DFT results

SrPdSi(001) slab (P2_13), 6.5 Å thin film | r2SCAN+rVV10 | work function φ 3.37 eV